r2SCAN+rVV10 predicts that a C atom (bonded to 2 H, C and Al, and to Cu of the surface) of intact adsorbed AlEt3 on bare Cu(111) surface (areal coverage of 1.14 per square nanometer) has a shortest C–H bond length of 1.10 Å, a maximum bond distance r_max(C–H) of 1.11 Å, a d_C-C of 1.53 Å, a C–Al bond length of 2.18 Å, a bond length between adsorbate C and surface Cu of 2.16 Å and a vertical position with respect to the top non-H surface atom prior to adsorption of 2.4 Å.

r2SCAN ΔSCF on r2SCAN+rVV10 geometries gives a surface Ir atom (bonded to 9 Ir, and to N of the adsorbate; 0.1 Å above the adsorbate-free surface's top heavy atom; one of 2 alike) beside the adsorbed product of the step SiMe3* → SiMe2* + Me* (earlier: SiMe3(NMe2) dissociates at its bond to NMe2) on bare Ir(111) surface (areal coverage of 0.98 per square nanometer) (remark: its lab check passed, but had no case like this; the product may have lower forms) a BE(Ir 4f7/2) relative to the Fermi edge with single-line experimental calibration of 60.58 eV, an Ir 4f7/2 relative binding energy (substrate line set to zero) of -0.23 eV, an initial-state Ir 4f7/2 chemical shift referenced to the substrate signal of -0.30 eV and a final-state contribution to the Ir 4f7/2 core-level shift relative to the substrate peak of 0.07 eV.

rev-vdW-DF2 gives the formation of Al(CH3CH(CH2)CH3)2Cl* and Ir(CO)3* from Al(CH3CH(CH2)CH3)2* and IrCl(CO)3* on the Al/Ir termination of IrAl(110) (remark: this method missed its lab check; only an estimate, as no saddle converged; the top lies below the separated reactants or products) an E_a relative to separately adsorbed reactants of -0.04 eV.

a collision-limit estimate on ωB97M-V//PBE0-D3(BJ) gives the gas-phase reaction [InCl2(OAc)]2 → 2 InCl2(OAc) (remark: not checked against measurements) a log10 of the upper limit to the high-pressure-limit rate constant (s⁻¹) at 200 °C of 7.4, a log10 of the upper limit to the high-pressure-limit rate constant (s⁻¹) at 300 °C of 9.5 and a log10 of the upper limit to the high-pressure-limit rate constant (s⁻¹) at 400 °C of 10.9.